CaNd2Te4 (#122); an optimally tuned hybrid (PBE-based) (remark: 4f levels left out); calculated difference between the minimum direct gap and the fundamental gap with the optimally tuned hybrid functional 0.04 eV; tuned percentage of short-range HF exchange 31.6 %; quadratic spread of the Wannier function used to tune the functional 3.87 Å²